Calculated properties

zirconium cadmium carbide Zr2CdC in P63/mmc, No. 194, on the lattice of Zr2InC | HSE06 | mean density of states in a window of roughly ±0.2 eV centred on EF 0.463 states/eV per atom
intermetallic Hf2NbPt in Fm-3m, No. 225 | PBEsol | mean density of states in a window of roughly ±0.2 eV centred on EF 1.035 states/eV per atom | average Fermi velocity 2.865 10⁵ m/s | G_Hill 69.56 GPa | Hill Young's modulus EH 183.9 GPa | c11 270.9 GPa | c12 123.1 GPa
ordered Ca2Pd2Zn0.5Hg0.5 in C2/m, No. 12 | LDA | mean density of states in a window of roughly ±0.2 eV centred on EF 0.420 states/eV per atom
intermetallic BaGa4Al3 in P4/mmm, No. 123 | SG4 | mean density of states in a window of roughly ±0.2 eV centred on EF 0.285 states/eV per atom
intermetallic BaIn2Ga2 in I4/mmm, No. 139, +2.4% biaxial strain in the (110) plane | PBEsol | mean density of states in a window of roughly ±0.2 eV centred on EF 0.290 states/eV per atom | total energy per atom referenced to zero strain 8.290 meV per atom | ⟨σ∥⟩ (tension positive) 2.067 GPa
Ru2PtGa4 in I4/mmm | LDA | mean density of states in a window of roughly ±0.2 eV centred on EF 0.460 states/eV per atom
ruthenium cobalt lead oxide RuCoPbO6 in P312, No. 149, at 2 GPa | LDA+U | mean density of states in a window of roughly ±0.2 eV centred on EF 0.523 states/eV per atom | DOS spin polarization near EF 9.46 % | largest single-site spin moment (m_max) 0.432 μB
intermetallic Ta2W2Ag in I4/mmm, No. 139 | optB86b-vdW | mean density of states in a window of roughly ±0.2 eV centred on EF 0.875 states/eV per atom
ZrHfGe2Sb2 in P4mm | optB86b-vdW | mean density of states in a window of roughly ±0.2 eV centred on EF 0.351 states/eV per atom
β-ZrSi in Cmcm, No. 63 | SOGGA | mean density of states in a window of roughly ±0.2 eV centred on EF 0.280 states/eV per atom | average Fermi velocity 5.033 10⁵ m/s
intermetallic LaCo2Al in R-3m, No. 166, on the lattice of LaPd2Al | PBEsol | mean density of states in a window of roughly ±0.2 eV centred on EF 1.152 states/eV per atom | average Fermi velocity 2.188 10⁵ m/s | DOS spin polarization near EF -31.31 % | largest single-site spin moment (m_max) 0.794 μB
La2BCl in R-3m | AM05 | mean density of states in a window of roughly ±0.2 eV centred on EF 0.920 states/eV per atom | average Fermi velocity 1.755 10⁵ m/s